Calculations on ordered Cd$_{0.125}$Mg$_{0.875}$O (space group P3m1) with MACE-MPA-0+D3(BJ) (machine-learned potential) yield an E$_{form}$ of -2.62 eV atom⁻¹.